{"formula": "NaIn2Br3", "sg": "Immm", "xc": "DFT-PBEsol", "hole mass (harmonic mean over directions) [m_e]": 0.513}
{"formula": "LaIn2AuO6", "sg": "P-1", "xc": "DFT (r2SCAN)", "remark": "doubtful", "hole mass (harmonic mean over directions) [m_e]": 1.929}
{"formula": "rhombohedral LiICl2", "sg": "R-3m, No. 166", "xc": "DFT (r2SCAN)", "remark": "doubtful: it relaxed to a cell whose proportions differ from the given one's by over 8%", "hole mass (harmonic mean over directions) [m_e]": 1.663}
{"formula": "rhombohedral ZnAlBiTe", "sg": "R3m, No. 160", "xc": "DFT (LDA)", "remark": "doubtful: the gap is so narrow that the bands may be inverted", "hole mass (harmonic mean over directions) [m_e]": 0.051}
{"formula": "HgZnSe2", "sg": "P-4m2", "xc": "DFT (r2SCAN)", "hole mass (harmonic mean over directions) [m_e]": 0.094}
{"formula": "tetragonal CuZn2AlTe4", "sg": "I-42m, No. 121", "xc": "DFT-PBEsol", "hole mass (harmonic mean over directions) [m_e]": 0.237, "shear modulus (Hill average) [GPa]": 24.92, "Young's modulus (Hill average) [GPa]": 64.78, "elastic constant C11 [GPa]": 75.43, "elastic constant C12 [GPa]": 42.82, "elastic constant C13 [GPa]": 43.26}
{"formula": "trigonal HgB2C8N8", "sg": "P-3m1, No. 164", "xc": "PBEsol+D3(BJ)", "remark": "doubtful", "hole mass (harmonic mean over directions) [m_e]": 4.311}
{"formula": "triclinic zinc metasilicate (ZnSiO3)", "sg": "P-1, No. 2", "xc": "optB88-vdW", "hole mass (harmonic mean over directions) [m_e]": 2.352}